Computed values

Formula; Space group; System; Functional; E_form [eV atom⁻¹]
Be2Si2C3; P42/nmc, tetragonal; -; r2SCAN+rVV10; -0.2
VW3C4; P63/mmc, hexagonal; -; PBEsol; -0.3
MnCoNiGa; P42/mmc, tetragonal; -; r2SCAN; -0.4
Sc11Nb3O24; P1, triclinic; -; r2SCAN; -3.6
Tl6SiCS7; P1; no spin; r2SCAN+rVV10; -0.4
NaCaOF; P4/mmm, tetragonal; -; r2SCAN; -2.8
K6FeW2O12; C2/m; -; r2SCANh; -2.0
Bi8In2RhIrTa4O28; P1, triclinic; -; HSE06; -1.7
Ti2TaO3; P4/mmm; -; r2SCAN; -2.5
MgSiSb2; I-42d, tetragonal; -; r2SCAN+rVV10; -0.1
La8In; I4/mmm, tetragonal; -; r2SCAN; -0.1
NiMoPS2; P3m1; -; r2SCAN; -0.6
ZnBeSi2N4; Pmn21, orthorhombic; -; HSE06; -1.0
LiLa6Al3Se14; P3, trigonal; -; r2SCAN; -1.9
Cs3BiO3; P213; -; r2SCAN+rVV10; -1.5
IrPtB2; Pmma, orthorhombic; -; r2SCAN; -0.1
AcCu3; R-3m; -; r2SCAN+rVV10; -0.1
AlVO4; P3121; -; r2SCAN; -2.8
Rb3Rh3Sn4O14; P1, triclinic; -; r2SCAN; -1.6
LiPa3O8; I4/mmm; -; r2SCAN; -3.7
NaCu2Ta4O12; Immm, orthorhombic; -; r2SCAN; -2.6
BaTm2O4; P-6; -; r2SCAN; -3.6
Fe7B2; Cmmm, orthorhombic; -; r2SCAN; -0.1
V2W3O14; R-3m, rhombohedral; -; r2SCAN+U+rVV10; -2.1